DFT results

Compound  Symmetry  Case  Method  Result  measured
gallium(III) phosphide  R-3m, #166  biaxially strained by +1% in the (11-20) plane  r²SCAN  lowest zone-center optical phonon frequency (negative if imaginary) 78.81 1/cm; orientationally averaged electronic relative permittivity εr,∞ 11.11; n∞ (orientational average) 3.333  unstrained GaP (phase not stated): electronic permittivity = 8.8599 (single crystal, 87 K, infrared optical measurement); unstrained GaP (sphalerite, F-43m): refractive index = 3.37
HfTi2BaO6  P4/mmm, #123  P = 4 GPa  r²SCAN  computed Eg 0.00 eV  -